## a-Al2O3 (7.2 OH/nm²), inhibitor layer of methanethiol (bound by MeSH + OH* → CH3S* + H2O), 1.11 nm² surface unit cell
r2SCAN+rVV10 results
remark: this method missed its lab check on layers' densities and losses; one patch of a glass that a learned potential made; the full layer is unfavourable at 200 °C and 100 Pa; the slab has a lower form
areal density at saturation (limit: no sites left, or further molecules bound more than 0.5 eV less strongly than the first): 4.5 molecules per nm²

## HF adsorbed at 4.1 nm⁻² on hydroxylated bixbyite Y2O3(111) bearing 3.1 bridge-bonded OH per nm², removal of one surface atom as YF3(g), surface unit cell of 1.94 nm²
RPBE//r2SCAN+rVV10 results
remark: not checked against measurements; an upper bound
lowest removal energy found among the sites, with any ligands supplied by the surface: 3.51 eV

## W_4 on monolayer h-BN, most stable configuration found, no reaction with the surface
r2SCAN+rVV10 results
remark: this method missed its lab check
Eb/n relative to isolated adatoms (positive = attractive): 3.35 eV
dissociation energy for loss of one atom as an isolated adatom: 4.54 eV
energy per atom relative to the bulk metal: 4.66 eV
E_bind per atom, free-atom reference (positive = stable): 3.69 eV
dissociation energy into adsorbed 2-atom and 2-atom clusters: 5.72 eV

## a-Si3N4 surface bearing 4.3 NH2 groups and 4.3 NH groups per nm², (cyclopentadienyl)tris(dimethylamido)hafnium adsorbed on a full inhibitor layer of benzotriazole (bound by benzotriazole + NH2* → C6H4N3* + NH3; 3.4 per nm²), less one molecule per cell,, lateral cell area 1.16 nm², under 10 Pa of gas
transition-state theory on optB88-vdW//r2SCAN+rVV10 results
remark: not checked against measurements; one patch of a glass that a learned potential made; the slab has a lower form; with estimated vibrations
log10(equilibrium coverage) of the molecularly adsorbed species at 250 °C, as a fraction of sites and with reactions neglected: -4.2